Formula & System & Method & Remark & Result \\
\hline
Ti in place of one Rh atom 1.8 Å below the Rh(100) surface & - & BEEF-vdW on rescaled rev-vdW-DF2 geometries & the same calculation in rev-vdW-DF2 missed its lab check on pure metals & substitutional formation energy E$_{form}$ (Ti supplied by solid titanium, Rh removed to solid rhodium) -2.65 eV; E$_{segr}$ from a like site at 3.7 Å depth to this site (negative if exothermic) -0.45 eV \\
isolated neutral V–W diatomic system & lowest electronic state found, relative to the separate atoms & scalar-relativistic PBE0 & not checked against measurements; lacks spin-orbit coupling, which matters here & V(r = 1 Å) 121.4 eV; V(r = 1.1 Å) 70.24 eV; V(r = 1.2 Å) 39.53 eV; V(r = 1.3 Å) 21.04 eV; V(r = 1.4 Å) 10.20 eV; V(r = 1.5 Å) 4.195 eV \\
CBrI$_2$⁺ + H + 2e⁻ channel in electron ionization of gaseous CHBrI$_2$ & - & PBE0-D3(BJ)//ωB97X-D3(BJ) & - & 0 K thermochemical threshold energy 11.31 eV \\
amorphous phase of In-Ga-Zn-O with 4:2:3 cation stoichiometry & O atom (bonded to 4 In; 2.99 Å from the defect) at an O vacancy (charge 0; the missing O was bonded to 3 In and 1 Zn; nearest metals In at 1.8 Å, Zn at 1.8 Å, In at 2.5 Å, In at 3.1 Å and Zn at 3.6 Å) & LAK on r2SCAN geometries & such values missed their lab check; a learned potential made the glass & ¹⁷O quadrupolar coupling constant C_Q -3.04 MHz \\
the aqueous equilibrium [Cu(H2O)6]²⁺ + C3H10N2 ⇌ [Cu(C3H10N2)(H2O)3]²⁺ + 3 H2O & ligand, in any protonation state: 1,3-diaminopropane & ωB97M-V/SMD//B3LYP-D4 with no outer waters & this method missed its lab check; the method's mean absolute error on like measurements is 8.1 log units; a structure keeps a stray imaginary mode & log10 K$_{assoc}$ at T = 25 °C 18.1; standard reaction Gibbs energy at 25 °C -103.2 kJ/mol \\
clean Si(001)-(2×1) under +1.5% biaxial strain & reaction In (second layer) + Si (top layer) → In (top layer) + Si (second layer) (direct exchange between the top two layers; the two bonded atoms swap places directly, with no adatom or vacancy to help), 2.44 nm² cell & r2SCAN+rVV10 & not checked against measurements & activation energy barrier (E$_a$) 1.23 eV; reverse reaction barrier 1.84 eV \\
the aqueous cleavage of the Si-N bond of Si(OH)3-N(CH3)2 (a cluster model of SiCN) by HF2⁻ & 3 further explicit waters, etchant at 1 mol/L, associative path & ωB97M-V/SMD//B3LYP-D4 & this method missed its lab check; ωB97M-V's Si-N barriers are far below those from measured etch rates & gas-phase electronic energy component of the Gibbs free energy of activation at 25 °C 29.3 kJ/mol; implicit-solvent correction to the activation free energy at 25 °C -13.4 kJ/mol; zero-point energy contribution to the Gibbs free energy of activation at 25 °C 4.1 kJ/mol; thermal enthalpy term in the activation free energy at 25 °C -2.2 kJ/mol; ΔG‡ − ΔH‡ at 25 °C (entropic term, −TΔS‡) 5.3 kJ/mol \\
SiH$_2$ on amorphous SiO$_2$ with 4.1 OH/nm² & coverage 0.69 per nm², reacted: its Si on 1 O and 1 Si, inserted into a surface bond, and in the surface 1 Si-O bond opened & HSE06-D3//r2SCAN+rVV10 & the same calculation in r2SCAN+rVV10 missed its lab check; one small patch, and a learned potential made the glass; the surface is metastable, as it has a lower form; other products may be lower & energy of reactive adsorption from the gas phase, negative for exothermic adsorption -3.23 eV \\